crystal & space group & system & theory & result \\
\hline
Mo3 Se3 Te5 Zr1 & Pm, #6 & under biaxial strain of +0.75% in the (001) plane & PBE+D3(BJ) & maximum distance from Mo to its first-shell neighbors 2.975 Å; strain component in the direction normal to (001) -0.964 % \\
Ge1 Mo1 Si3 W1 & Cm, #8 & under biaxial strain of +2% in the (001) plane & GGA-PBEsol & maximum distance from Mo to its first-shell neighbors 2.717 Å; strain component in the direction normal to (001) -0.928 % \\
Mo2S3Se & Pmn21 & +3% biaxial strain in the (010) plane & PBE+D3(BJ) & maximum distance from Mo to its first-shell neighbors 2.540 Å; strain component in the direction normal to (010) -1.033 % \\
tungsten molybdenum vanadium sulfide W$_2$MoVS$_8$ & Pmm2, #25 & +1% uniaxial strain parallel to [001] & PBE+D3(BJ) & maximum distance from Mo to its first-shell neighbors 2.392 Å; avg. transverse strain ε$_T$ -0.163 % \\
ordered W$_{0.5}$Mo$_{0.5}$ & Cmmm, #65 & under biaxial strain of -1.5% in the (001) plane & GGA-PBEsol & maximum distance from Mo to its first-shell neighbors 2.733 Å; strain component in the direction normal to (001) 1.338 % \\
ordered W$_{0.5}$Mo$_{0.5}$O$_3$ & Imma, #74 & under biaxial strain of +1% in the (100) plane & r2SCAN meta-GGA & maximum distance from Mo to its first-shell neighbors 1.915 Å; strain component in the direction normal to (100) -0.129 % \\
intermetallic TiMoCo & Ima2, #46 & under biaxial strain of +2.4% in the (100) plane & GGA-PBEsol & maximum distance from Mo to its first-shell neighbors 3.201 Å; strain component in the direction normal to (100) -2.028 % \\
ordered W$_{0.25}$Mo$_{0.75}$S$_2$ & Imm2, #44 & under biaxial strain of -1% in the (010) plane & PBE+D3(BJ) & maximum distance from Mo to its first-shell neighbors 2.399 Å; strain component in the direction normal to (010) 0.349 % \\
ordered W$_{0.5}$Mo$_{0.5}$N & Pmm2, #25 & - & GGA-PBE & maximum distance from Mo to its first-shell neighbors 2.236 Å \\
zirconium tungsten molybdenum nitride ZrWMo$_2$N$_4$ & P2/m, #10 & under 4.5 GPa & r2SCAN meta-GGA & maximum distance from Mo to its first-shell neighbors 2.219 Å; volume change -1.302 % \\
ReMo$_{3}$S$_{8}$ & #44 & +1.5% [100] uniaxial strain & PBE+D3(BJ) & maximum distance from Mo to its first-shell neighbors 2.430 Å; avg. transverse strain ε$_T$ -0.344 % \\
Mo3 S3 Se3 Te2 W1 & Pm, #6 & under biaxial strain of +4.5% in the (001) plane & PBE+D3(BJ) & maximum distance from Mo to its first-shell neighbors 2.736 Å; strain component in the direction normal to (001) -1.790 % \\
zirconium niobium molybdenum nitride Zr$_3$NbMo$_2$N$_6$ & Cm, #8 & under biaxial strain of -1% in the (010) plane & r2SCAN meta-GGA & maximum distance from Mo to its first-shell neighbors 2.358 Å; strain component in the direction normal to (010) 0.612 % \\
NbMo5N6 & C2/m & -3% uniaxial strain along [001] & r2SCAN meta-GGA & maximum distance from Mo to its first-shell neighbors 2.231 Å; avg. transverse strain ε$_T$ 0.751 % \\
hafnium tungsten molybdenum nitride HfW$_3$Mo$_2$N$_6$ & C2/m, #12 & under 2 GPa & GGA-PBE & maximum distance from Mo to its first-shell neighbors 2.271 Å; volume change -0.584 % \\
ordered W$_{0.75}$Mo$_{0.25}$S$_2$ & Imm2, #44 & under biaxial strain of -3% in the (010) plane & PBE+D3(BJ) & maximum distance from Mo to its first-shell neighbors 2.387 Å; strain component in the direction normal to (010) 1.011 % \\